DFT results

compound	space group	case	theory	remark	substitutional energy [eV]
TiSn3S6Te2	P3m1	Cl substituting for S (site 3 of 6), 1 in 24	rVV10	-	-0.40
TiPt4Ni3Si8	Pm	cobalt atom occupying a platinum lattice site (site 2 of 4), 1 in every 8 substituted	optPBE-vdW	doubtful: it includes the strain energy of another functional's geometry	0.46
ScZr2P	Cmcm	antimony atom occupying a phosphorus lattice site, 1 in every 6 substituted	PBEsol	-	1.77
CsMnTe2	P-1	cadmium atom occupying a manganese lattice site, 1 in every 8 substituted	r2SCAN+rVV10	doubtful: it includes the strain energy of another functional's geometry	0.79
SrHf3As4	P6_3/mmc	titanium atom occupying a hafnium lattice site (site 2 of 2), 1 in every 18 substituted	PBEsol	-	0.42
UCoGa5	P4/mmm	iridium atom occupying a cobalt lattice site, 1 in every 4 substituted	PBEsol	-	-0.62
CaH2PbO2Br2	Cm	Cl substituting for Br (site 2 of 2), 1 in 8	HSE06	doubtful: it includes the strain energy of another functional's geometry	-0.30
CrPO5	Cc	molybdenum atom occupying a chromium lattice site, 1 in every 4 substituted	PBEsol	doubtful: two programs disagree under PBEsol	-0.86